Compound & Symmetry & Method & Energy relative to the P63mc structure [meV/atom] \\
\hline
rock-salt SiC & Fm$\bar{3}$m, #225 & PET-MAD-S 1.6 (machine-learned potential) & 795.8 \\
rock-salt ZnS & Fm$\bar{3}$m, #225 & PBE & 317.1 \\